Calculated properties

Task: estimate the PBEsol ΔSCF on r2SCAN+rVV10 geometries result for a surface Si atom (bonded to 3 Si, and to C of the adsorbate; 1.9 Å below the adsorbate-free surface's top heavy atom) beside reacted GaEt3 (split into C4H10ClGa (with Cl from the slab, with no bond to the surface) and C2H5 (on Si)) on Cl-terminated Si(100)-(2×1) (one Cl per dimer atom) (surface coverage 0.85 nm⁻²) (remark: its lab check passed, but had no case like this; other products may be lower).
Answer: Si 2p3/2 XPS binding energy referred to the vacuum level of the surface before adsorption and calibrated to a single measured peak 105.01 eV and XPS chemical shift of Si 2p3/2 from the substrate component 0.00 eV

Q: What does PBEsol ΔSCF on r2SCAN+rVV10 geometries give for a surface Si atom (bonded to 4 O; 2.3 Å below the adsorbate-free surface's top heavy atom) beside intact adsorbed TaCl5 on dehydrated amorphous SiO2 with strained, exposed Si sites and 1.4 free OH/nm² (surface coverage 0.69 nm⁻²) (remark: its lab check passed, but had no case like this; one small patch, and a learned potential made the glass; the surface is metastable, as it has a lower form; at best metastable, as a reacted form is lower; a bond of the surface opens)?
A: The Si 2p3/2 XPS binding energy referred to the vacuum level of the surface before adsorption and calibrated to a single measured peak is 109.24 eV and the XPS chemical shift of Si 2p3/2 from the substrate component is 0.67 eV.